Calculated properties

We ran r²SCAN on Pd$_{12}$Ag$_{3}$Sb (space group P4/mmm, #123) and found that its net spin moment is 0.05 μB/atom. When PdV$_{4}$S$_{8}$ (space group P6$_{3}$/mmc, #194) is calculated with r²SCAN, the Neel temperature is 98 K, the mean-field estimate of the ordering temperature is 129 K, the Weiss temperature is 69 K, the spin-wave bandwidth is 111 meV, the speed of the fastest magnons is 27 km s⁻¹ and the minimum spin-wave velocity is 19 km s⁻¹. When SmRuSi (space group P4/nmm, #129) is calculated with r²SCAN (remark: metallic, and in good metals electrons carry most of the heat), the B/G is 1.82, the longitudinal wave velocity is 4.65 km s⁻¹, the sound velocity v$_{T}$ (shear mode) is 2.62 km s⁻¹, the average sound velocity is 2.91 km s⁻¹, the T$_{Debye}$ is 320 K and the amorphous limit of the lattice thermal conductivity is 0.75 W/mK. When EuGdAgTe$_{3}$ (space group P2$_{1}$/m, #11) is calculated with r2SCAN+rVV10, the closest Ag–Te contact distance is 2.83 Å, the closest Gd–Te contact distance is 3.07 Å and the closest Eu–Te contact distance is 3.28 Å. When BaPd(NO$_{2}$)$_{4}$·H$_{2}$O (space group P2$_{1}$/c, #14) is calculated with HSE06, the computed band gap is 3.86 eV. We ran r2SCAN+SOC on Ag3AuSeS (space group I213) and found that its spin splitting of the valence band is 19 meV, its conduction-band spin splitting Δ$_{c}$ is 0.00 meV and its linear spin-splitting coefficient of the conduction band is 0.07 eV Å. We ran r2SCAN+rVV10 on Cs$_{4}$P$_{2}$S$_{9}$ (space group C2/c, #15) and found that its electron occupation of the 5p subshell per cesium atom is 6.0, its mean energy of the filled cesium 5p states measured from the valence band edge is -7.49 eV, its electron occupation of the 3p subshell per phosphorus atom is 2.8, its electron occupation of the 3p subshell per sulfur atom is 4.6 and its mean energy of the filled sulfur 3p states measured from the valence band edge is -2.10 eV. We ran r²SCAN on ScFe4In (space group F-43m) and found that its wavelength of the reflectance dip is 460 nm and its reflectivity at the bottom of the spectral dip is 46 %.